Calculated properties

Within r2SCAN, Cd2HgZnS4 in P1 is found to have a cell parameter a of 4.057 Å, a unit-cell edge length b of 7.060 Å and a lattice parameter c of 7.083 Å.
Within r2SCAN, Si substituting for P (3-fold site) in Ca3Cu2Zn2P4 in P-3m1 (1 in 12) is found to have a cell parameter a of 4.009 Å, a lattice parameter c of 14.84 Å, a ⟨dNN⟩ (dopant site, 3-fold coordination) of 2.330 Å and a ΔV/V (per-atom volumes) of 0.858 %.
Cd5ZnS2Te4 in P1 was studied in r2SCAN, where its cell parameter a equals 4.427 Å, its unit-cell edge length b equals 7.697 Å and its lattice parameter c equals 11.62 Å.
Within r2SCAN, Ti substituting for Ta (next to 8 Ta) in Ta8Pt in Fmmm (1 in 32) is found to have a cell parameter a of 4.663 Å, a unit-cell edge length b of 9.901 Å, a lattice parameter c of 13.69 Å, a ⟨dNN⟩ (dopant site, 8-fold coordination) of 2.836 Å and a ΔV/V (per-atom volumes) of -0.148 %.
Bi4V2O11 in P-1 was studied in HSE06, where its cell parameter a equals 5.748 Å, its unit-cell edge length b equals 5.753 Å and its lattice parameter c equals 8.264 Å.
La2NiAgZn in P21/m was studied in r2SCAN, where its cell parameter a equals 7.375 Å, its unit-cell edge length b equals 4.549 Å, its lattice parameter c equals 7.593 Å, its theoretical density equals 7.189 g/cc, its ⟨dNN⟩ equals 2.674 Å and its conventional unit cell angle β equals 112.4 deg.
The Mn_Ge defect in tetragonal MoGe2 (doped with 5.56% manganese) was studied in PBEsol, where its cell parameter a equals 3.288 Å, its lattice parameter c equals 8.224 Å, its ⟨dNN⟩ (dopant site, 10-fold coordination) equals 2.692 Å and its ΔV/V (per-atom volumes) equals -0.089 %.
Within r2SCAN, the Cu_Mn defect in MgMnC2O6 in R-3 (on 1 of 4 sublattice sites) is found to have a cell parameter a of 4.685 Å, a lattice parameter c of 15.16 Å, a ⟨dNN⟩ (dopant site, 6-fold coordination) of 2.143 Å and a ΔV/V (per-atom volumes) of -1.373 %.